Calculated properties

With PET-OMAD-S (machine-learned potential), we obtain for SnCSi10 in C222 a longitudinal sound velocity v_l (polycrystalline) of 7.421 km s⁻¹, an isotropic aggregate V_S of 4.242 km s⁻¹ and a Θ_D (elastic) of 527.6 K.